Calculated properties

1. wurtzite GaN alloyed with Zn and Zr at 8.33% and 8.33% of the cation sites, respectively, (0001) film at +2% biaxial strain, one quasi-random Ga40Zn4Zr4N48 cell: r2SCAN+rVV10 (remark: this method missed its lab check) ε_xx^∞ (x ⊥ c) 5.90, ε∞ (E ∥ c) 6.00